When a surface Hf atom (bonded to 6 O, and to Cl of the adsorbate; 1.0 Å below the adsorbate-free surface's top heavy atom) beside reacted Si2Cl6 (split into Cl4Si2 (on O) and 2 × Cl (on Hf)) on clean monoclinic HfO₂(001) surface (coverage 0.95 per nm²) is calculated with HSE06 ΔSCF on r2SCAN+rVV10 geometries (remark: its lab check passed, but had no case like this; the surface is metastable, as it has a lower form; other products may be lower; less sure for a transition metal in a compound), the XPS chemical shift of Hf 4f7/2 from the substrate component is 0.14 eV.